Relaxed structures from a DFT study of the Si vacancy at the C core of the 90° Shockley partial in SiC (F-43m)

They can include metastable forms and reference structures, such as a clean host or a free molecule. Learned potentials proposed many of the starting structures, and made any amorphous part.

The defect in the dipole's cell (C288Si287, charge +2), relaxed in r2SCAN:
575
Lattice="15.0888 -15.1411 0.0158 16.9147 15.1411 -0.0209 0 0 12.3218" pbc="T T T"
C 8.442 -7.882 0.01
C 19.137 -7.872 0.007
Si 15.613 -7.253 0.007
Si 20.903 -7.265 0.009
C 15.66 -5.361 0.008
C 20.933 -5.389 0.019
Si 22.696 -4.813 0.045
Si 6.6 -4.692 0.006
Si 17.449 -4.731 0.009
C 6.521 -2.803 0.002
C 12.208 -2.824 0.003
C 17.578 -2.841 0.004
Si 2.862 -2.194 0.003
Si 14.05 -2.198 0.007
Si 19.38 -2.213 0
C 2.596 -0.308 0.024
C 14.308 -0.314 0.01
Si 16.105 0.324 0.002
Si 6.044 0.358 0.015
C 16.281 2.212 0.007
C 21.659 2.172 0.011
C 11.072 2.341 -0.003
Si 18.076 2.847 0.009
Si 12.824 2.892 0.006
C 18.152 4.737 0.006
C 23.541 4.681 0.022
C 12.866 4.76 0.009
Si 25.345 5.333 -0.003
Si 14.628 5.374 0.006
Si 19.944 5.365 0.01
C 9.336 7.233 0
C 14.633 7.253 0.004
C 19.963 7.259 0.001
Si 11.096 7.841 0.009
Si 16.397 7.888 -0.003
Si 21.753 7.894 0.001
C 11.064 9.727 0.022
C 16.354 9.776 -0.013
C 21.727 9.792 -0.01
Si 18.12 10.412 -0.015
C 22.76 -2.936 0.068
Si 24.486 -2.348 0.126
Si 10.919 0.495 0.143
Si 23.499 2.763 0.069
C 24.995 -0.525 0.631
Si 8.814 0.499 1.168
C 26.533 -0.499 1.289
C 9.416 -2.732 1.449
C 13.031 -12.938 1.525
Si 14.802 -12.298 1.538
C 14.73 -10.409 1.543
C 20.025 -10.372 1.531
Si 11.128 -9.801 1.544
Si 16.501 -9.774 1.545
C 11.131 -7.886 1.542
C 16.491 -7.887 1.547
C 21.774 -7.891 1.543
Si 12.934 -7.253 1.546
Si 18.26 -7.255 1.549
C 12.976 -5.352 1.548
C 7.551 -5.295 1.543
Si 9.372 -4.659 1.506
Si 14.783 -4.73 1.549
C 3.813 -2.811 1.548
Si 26.942 -2.332 1.527
Si 11.349 -2.153 1.53
Si 16.717 -2.204 1.547
C 22.142 -0.388 1.547
C 16.94 -0.317 1.545
Si 18.748 0.316 1.532
Si 30.132 0.311 1.477
C 3.251 2.227 1.528
C 13.65 2.217 1.548
C 18.953 2.204 1.549
C 8.447 2.313 1.467
Si 26.252 2.732 1.535
Si 4.976 2.898 1.515
Si 10.199 2.938 1.528
C 15.494 4.736 1.547
C 26.236 4.666 1.529
C 10.218 4.789 1.541
Si 6.692 5.391 1.511
Si 11.985 5.375 1.544
Si 17.271 5.371 1.546
C 11.982 7.246 1.548
C 17.286 7.262 1.539
C 22.665 7.257 1.544
Si 13.742 7.872 1.539
Si 19.066 7.897 1.538
C 13.697 9.754 1.53
C 19.032 9.791 1.529
Si 15.449 10.397 1.521
Si 20.815 10.435 1.528
C 15.33 12.284 1.494
Si 17.081 12.932 1.503
C 16.85 14.822 1.496
Si 23.542 -7.313 1.558
Si 7.545 -7.225 1.553
C 23.542 -5.464 1.569
C 18.299 -5.372 1.552
Si 25.284 -4.855 1.616
Si 20.068 -4.76 1.558
C 20.159 -2.874 1.558
C 14.9 -2.837 1.552
Si 21.92 -2.279 1.583
Si 5.603 -2.144 1.564
C 5.324 -0.258 1.61
C 11.766 -0.301 1.595
Si 3.467 0.342 1.556
Si 13.51 0.325 1.568
C 24.364 2.098 1.645
Si 15.425 2.848 1.55
Si 20.774 2.823 1.557
C 20.839 4.72 1.552
Si 22.646 5.339 1.563
C 25.256 -3.014 1.675
Si 23.879 0.226 1.893
C 9.096 -0.278 2.897
Si 27.397 0.268 2.931
Si 8.605 -2.104 3.021
C 29.258 -0.337 2.987
C 27.232 2.162 3.043
Si 29.027 2.822 3.044
Si 7.574 2.939 3.015
C 7.576 4.795 3.045
C 18 12.299 3.05
Si 14.448 12.917 3.036
C 15.701 -12.928 3.077
Si 17.456 -12.29 3.086
C 12.046 -10.422 3.08
C 17.389 -10.405 3.085
Si 13.833 -9.781 3.082
Si 19.144 -9.767 3.082
C 8.443 -7.881 3.09
C 13.825 -7.887 3.085
C 19.13 -7.893 3.086
Si 15.61 -7.257 3.087
Si 20.892 -7.285 3.085
Si 10.24 -7.226 3.079
C 15.654 -5.367 3.09
C 20.906 -5.424 3.094
C 10.263 -5.3 3.069
Si 22.667 -4.861 3.099
Si 12.091 -4.703 3.088
Si 17.437 -4.738 3.091
Si 6.652 -4.632 3.088
C 22.679 -3.032 3.105
C 27.829 -2.904 3.079
C 12.18 -2.806 3.101
C 17.548 -2.849 3.094
C 6.643 -2.667 3.088
Si 2.85 -2.197 3.078
Si 14.043 -2.193 3.099
Si 19.329 -2.225 3.095
C 2.603 -0.307 3.077
C 14.309 -0.31 3.124
C 19.545 -0.335 3.089
Si 0.801 0.322 3.053
Si 10.87 0.343 3.097
Si 16.111 0.322 3.106
Si 21.326 0.273 3.061
C 11.016 2.234 3.064
C 16.286 2.211 3.092
C 21.652 2.161 3.114
C 5.816 2.348 3.067
Si 12.79 2.85 3.082
Si 18.08 2.846 3.09
C 12.844 4.734 3.084
C 18.156 4.738 3.087
C 23.542 4.686 3.122
Si 25.35 5.337 3.076
Si 9.339 5.386 3.077
Si 14.615 5.361 3.084
Si 19.949 5.37 3.088
C 9.337 7.241 3.086
C 14.622 7.246 3.079
C 19.972 7.272 3.079
Si 11.103 7.835 3.097
Si 16.39 7.885 3.076
Si 21.767 7.914 3.079
C 11.087 9.691 3.117
C 16.346 9.774 3.064
C 21.758 9.834 3.069
Si 12.82 10.354 3.079
Si 18.113 10.411 3.064
Si 6.006 0.497 3.212
Si 23.519 2.77 3.17
Si 24.353 -2.362 3.256
C 23.839 -0.528 3.727
Si 8.102 0.505 4.251
C 22.317 -0.504 4.439
C 26.743 -0.386 4.518
C 13.029 -12.939 4.607
Si 14.803 -12.3 4.617
C 14.731 -10.41 4.623
C 20.024 -10.368 4.631
Si 11.153 -9.774 4.62
Si 16.502 -9.776 4.625
C 11.144 -7.87 4.619
C 16.49 -7.888 4.628
C 21.777 -7.887 4.626
Si 18.259 -7.259 4.626
Si 23.544 -7.301 4.639
Si 7.545 -7.223 4.63
Si 12.942 -7.245 4.624
C 12.983 -5.35 4.625
C 18.295 -5.377 4.632
C 23.547 -5.441 4.648
C 7.551 -5.297 4.628
Si 20.064 -4.773 4.63
Si 9.37 -4.659 4.621
Si 14.788 -4.729 4.631
C 20.15 -2.895 4.638
C 3.794 -2.829 4.615
C 14.908 -2.84 4.637
C 9.409 -2.733 4.62
Si 21.91 -2.334 4.619
Si 26.957 -2.283 4.616
Si 16.721 -2.205 4.641
Si 5.568 -2.144 4.623
C 16.96 -0.319 4.647
Si 3.403 0.333 4.64
Si 18.754 0.318 4.634
Si 30.145 0.31 4.55
C 3.243 2.227 4.617
C 13.639 2.219 4.628
C 18.951 2.206 4.636
C 8.434 2.316 4.551
Si 15.422 2.846 4.628
Si 20.765 2.832 4.63
Si 26.344 2.819 4.616
Si 4.971 2.904 4.618
Si 10.192 2.892 4.602
C 15.491 4.735 4.625
C 20.837 4.727 4.632
C 26.278 4.716 4.611
C 10.213 4.76 4.612
Si 6.694 5.39 4.596
Si 11.981 5.36 4.627
Si 17.27 5.369 4.624
Si 22.64 5.358 4.636
C 11.984 7.231 4.634
C 17.284 7.259 4.617
C 22.663 7.267 4.624
Si 13.745 7.862 4.622
Si 19.064 7.893 4.617
C 13.707 9.741 4.615
C 19.027 9.785 4.606
Si 15.455 10.396 4.605
Si 20.808 10.427 4.607
C 15.344 12.287 4.59
Si 17.093 12.933 4.591
C 16.871 14.824 4.571
Si 25.3 -4.847 4.668
C 25.28 -2.995 4.74
Si 11.307 -2.155 4.656
C 5.151 -0.283 4.679
C 11.586 -0.271 4.701
Si 13.447 0.337 4.66
C 24.558 2.142 4.724
Si 25.014 0.26 4.872
C 7.82 -0.285 5.962
C 10.28 -5.324 6.15
Si 8.32 -2.138 6.093
C 19.679 -0.336 6.143
C 29.352 -0.343 6.109
Si 21.525 0.274 6.07
Si 27.579 0.261 6.053
C 27.265 2.155 6.145
C 5.867 2.254 6.144
Si 29.048 2.835 6.139
Si 7.583 2.926 6.103
C 7.575 4.785 6.131
C 16.354 9.777 6.148
Si 18.12 10.413 6.146
C 18.015 12.301 6.136
Si 14.454 12.905 6.137
C 15.697 -12.927 6.163
Si 17.451 -12.287 6.168
C 12.053 -10.412 6.162
C 17.39 -10.398 6.167
Si 13.84 -9.774 6.165
Si 19.144 -9.747 6.164
C 8.445 -7.874 6.171
C 13.829 -7.88 6.167
C 19.139 -7.871 6.167
Si 15.616 -7.252 6.169
Si 20.905 -7.263 6.164
Si 10.247 -7.232 6.16
C 15.662 -5.36 6.174
C 20.935 -5.385 6.174
Si 22.7 -4.806 6.179
Si 6.599 -4.69 6.167
Si 12.102 -4.712 6.165
Si 17.45 -4.732 6.175
C 22.766 -2.912 6.184
C 27.811 -2.927 6.171
C 6.52 -2.802 6.163
C 12.211 -2.822 6.168
C 17.581 -2.84 6.186
Si 2.863 -2.193 6.165
Si 14.054 -2.196 6.176
Si 19.383 -2.222 6.185
C 2.597 -0.308 6.189
C 14.315 -0.312 6.18
Si 0.793 0.322 6.157
Si 16.116 0.325 6.178
Si 6.041 0.359 6.176
C 16.284 2.213 6.173
C 21.696 2.166 6.151
C 11.071 2.341 6.158
Si 18.08 2.847 6.172
Si 23.528 2.806 6.173
Si 12.823 2.892 6.166
C 18.152 4.736 6.168
C 23.549 4.702 6.179
C 12.866 4.759 6.167
Si 25.358 5.349 6.152
Si 9.341 5.373 6.151
Si 14.627 5.374 6.165
Si 19.945 5.364 6.169
C 9.339 7.234 6.161
C 14.633 7.254 6.162
C 19.963 7.259 6.161
Si 11.104 7.829 6.176
Si 16.397 7.889 6.157
Si 21.752 7.897 6.162
C 11.084 9.705 6.195
C 21.726 9.794 6.151
Si 12.831 10.344 6.156
Si 24.516 -2.372 6.337
Si 10.918 0.495 6.304
C 25.109 -0.567 6.695
Si 8.812 0.499 7.328
C 26.589 -0.514 7.437
C 9.415 -2.731 7.61
Si 23.94 0.374 7.612
C 8.446 2.314 7.628
C 13.039 -12.936 7.698
Si 14.808 -12.294 7.705
C 14.735 -10.404 7.706
C 20.027 -10.367 7.693
Si 11.138 -9.793 7.704
Si 16.506 -9.769 7.707
C 11.136 -7.881 7.703
C 16.5 -7.879 7.709
C 21.777 -7.883 7.703
Si 23.544 -7.315 7.713
Si 7.546 -7.222 7.714
Si 12.939 -7.248 7.708
Si 18.271 -7.246 7.709
C 18.32 -5.358 7.715
C 23.549 -5.45 7.722
C 7.551 -5.293 7.704
C 12.981 -5.348 7.711
Si 9.373 -4.657 7.667
Si 14.79 -4.725 7.714
Si 20.094 -4.744 7.715
C 20.243 -2.854 7.741
C 3.814 -2.811 7.71
C 14.91 -2.832 7.721
Si 26.953 -2.351 7.736
Si 22.032 -2.273 7.735
Si 11.349 -2.151 7.692
Si 16.733 -2.198 7.722
Si 5.604 -2.143 7.725
C 22.274 -0.366 7.728
C 16.985 -0.312 7.715
Si 3.468 0.343 7.72
Si 13.509 0.328 7.73
Si 18.819 0.319 7.71
Si 30.146 0.312 7.667
C 3.252 2.229 7.691
C 13.65 2.219 7.709
C 18.973 2.205 7.708
Si 20.791 2.816 7.713
Si 26.299 2.757 7.684
Si 4.977 2.901 7.677
Si 10.198 2.937 7.689
Si 15.425 2.851 7.711
C 15.494 4.738 7.707
C 20.847 4.715 7.708
C 26.245 4.676 7.687
C 10.218 4.789 7.702
Si 22.648 5.345 7.723
Si 6.693 5.394 7.671
Si 11.989 5.366 7.706
Si 17.271 5.372 7.706
C 11.989 7.232 7.712
C 17.286 7.262 7.7
C 22.666 7.259 7.704
Si 13.749 7.863 7.703
Si 19.066 7.897 7.699
C 13.71 9.742 7.699
C 19.033 9.791 7.69
Si 15.46 10.394 7.689
Si 20.816 10.436 7.69
C 15.355 12.281 7.674
Si 17.097 12.932 7.676
C 16.86 14.822 7.675
Si 25.305 -4.909 7.77
C 5.324 -0.257 7.772
C 11.765 -0.299 7.756
C 24.395 2.136 7.785
C 25.197 -3.017 8.001
C 9.094 -0.278 9.057
Si 27.321 0.257 9.106
C 15.706 -12.924 9.243
Si 17.46 -12.284 9.25
C 12.042 -10.424 9.242
C 17.395 -10.397 9.247
Si 13.833 -9.78 9.245
Si 19.152 -9.757 9.244
C 13.829 -7.885 9.246
C 19.145 -7.873 9.248
Si 15.617 -7.251 9.248
Si 20.91 -7.269 9.248
Si 10.24 -7.226 9.241
C 10.264 -5.3 9.23
Si 12.091 -4.702 9.249
C 27.844 -2.917 9.247
C 6.643 -2.667 9.249
Si 2.856 -2.196 9.244
Si 8.604 -2.104 9.182
C 2.606 -0.306 9.244
C 29.217 -0.339 9.165
Si 0.805 0.325 9.225
C 11.015 2.234 9.225
C 16.291 2.215 9.248
C 27.215 2.155 9.208
C 5.817 2.349 9.228
Si 12.79 2.849 9.243
Si 18.086 2.848 9.248
Si 29.022 2.819 9.211
Si 7.574 2.939 9.176
C 12.846 4.731 9.247
C 18.158 4.739 9.244
C 7.576 4.797 9.206
Si 25.351 5.336 9.238
Si 9.34 5.384 9.237
Si 14.617 5.359 9.246
Si 19.952 5.367 9.247
C 9.337 7.245 9.246
C 14.626 7.242 9.244
C 19.974 7.27 9.238
Si 16.393 7.882 9.239
Si 21.769 7.913 9.241
C 16.352 9.771 9.23
C 21.759 9.833 9.231
Si 12.835 10.34 9.244
Si 18.118 10.41 9.228
C 18.01 12.298 9.218
Si 14.456 12.918 9.205
C 8.443 -7.882 9.25
C 15.669 -5.359 9.251
C 20.943 -5.38 9.256
Si 22.712 -4.862 9.267
Si 17.459 -4.725 9.255
Si 6.652 -4.633 9.25
C 22.98 -2.927 9.275
C 12.18 -2.804 9.261
C 17.594 -2.835 9.258
C 24.45 -2.846 9.303
Si 14.043 -2.189 9.259
Si 19.397 -2.206 9.269
C 14.314 -0.306 9.281
C 19.664 -0.321 9.27
Si 10.868 0.343 9.257
Si 16.122 0.327 9.261
Si 21.5 0.298 9.308
C 21.672 2.178 9.278
Si 23.504 2.777 9.337
C 23.547 4.684 9.275
Si 11.113 7.814 9.258
C 11.097 9.673 9.275
Si 6.007 0.498 9.374
Si 8.103 0.506 10.412
C 25.155 -2.951 10.631
C 26.503 -0.405 10.644
Si 26.886 -2.279 10.707
Si 30.116 0.311 10.715
C 8.435 2.316 10.712
C 15.347 12.285 10.749
C 16.856 14.825 10.734
C 13.021 -12.939 10.77
Si 14.799 -12.299 10.78
C 14.73 -10.408 10.785
C 20.025 -10.365 10.793
Si 11.139 -9.787 10.783
Si 16.504 -9.771 10.787
C 11.138 -7.878 10.779
C 16.498 -7.881 10.788
C 21.777 -7.884 10.788
Si 23.542 -7.31 10.805
Si 7.545 -7.227 10.792
Si 12.938 -7.249 10.784
Si 18.27 -7.246 10.79
C 12.983 -5.352 10.784
C 18.322 -5.358 10.792
C 23.542 -5.444 10.815
C 7.551 -5.299 10.789
Si 25.289 -4.877 10.807
Si 9.369 -4.661 10.782
Si 14.79 -4.728 10.789
Si 20.099 -4.741 10.801
C 20.262 -2.856 10.785
C 3.797 -2.83 10.778
C 14.911 -2.838 10.791
C 9.407 -2.734 10.781
Si 22.073 -2.263 10.823
Si 11.305 -2.155 10.815
Si 16.728 -2.2 10.791
Si 5.569 -2.145 10.786
C 22.455 -0.405 10.808
C 5.154 -0.283 10.84
C 16.967 -0.313 10.792
Si 3.408 0.335 10.802
Si 13.445 0.338 10.815
Si 18.769 0.323 10.788
C 3.246 2.229 10.779
C 13.639 2.22 10.788
C 18.953 2.211 10.791
Si 15.423 2.846 10.787
Si 20.765 2.836 10.805
Si 26.3 2.782 10.777
Si 4.973 2.905 10.78
Si 10.192 2.892 10.763
C 15.492 4.734 10.786
C 20.837 4.728 10.792
C 26.257 4.692 10.772
C 10.213 4.761 10.773
Si 22.643 5.349 10.804
Si 6.694 5.39 10.757
Si 11.982 5.357 10.79
Si 17.271 5.368 10.785
C 11.986 7.227 10.798
C 17.286 7.257 10.779
C 22.664 7.261 10.784
Si 13.747 7.858 10.786
Si 19.065 7.892 10.778
C 13.709 9.736 10.78
C 19.03 9.783 10.768
Si 15.457 10.395 10.768
Si 20.81 10.425 10.769
Si 17.092 12.934 10.754
C 11.585 -0.271 10.859
C 24.482 2.103 10.867
Si 24.662 0.221 11.19
C 7.821 -0.285 12.124
C 29.274 -0.34 12.245
Si 27.453 0.259 12.188
C 15.697 -12.927 12.321
Si 17.45 -12.287 12.328
C 12.042 -10.42 12.323
C 17.389 -10.399 12.328
Si 13.831 -9.779 12.326
Si 19.143 -9.748 12.325
C 13.825 -7.884 12.326
Si 10.243 -7.239 12.321
C 10.277 -5.328 12.309
Si 12.099 -4.715 12.324
C 27.767 -2.914 12.271
Si 29.507 -2.231 12.283
Si 8.32 -2.138 12.254
C 19.623 -0.328 12.308
Si 0.791 0.322 12.312
Si 21.465 0.28 12.303
C 27.229 2.15 12.299
C 5.868 2.254 12.304
Si 29.022 2.826 12.297
Si 7.584 2.926 12.264
C 7.575 4.785 12.291
Si 9.341 5.373 12.312
Si 12.813 10.355 12.305
C 18.013 12.3 12.296
